compound; symmetry; case; theory; D(E) averaged from about 0.4 eV below to about 0.4 eV above E_F [states/eV per atom]
Ga2SbP2As; #25; on the lattice of Ga2AlP2As; TM; 0.454
Ta2Co5NiAl4; #139; -; r²SCAN+rVV10; 0.522
Ti3Ru2Cu; #123; -; LDA; 0.700
L12 Cu3Al; -; -; rMS-RPBEl; 0.298